Computed values

[r²SCAN] ordered Ge0.25Si0.75C in I-42m, (116) facet (remark: may be polar): E_surf = 3.36 J m-2
[r²SCAN] Ag2BiZn2GaTe2O12 in I4_1/acd, (110) facet (remark: perhaps lowered by a distortion): E_surf = 1.01 J m-2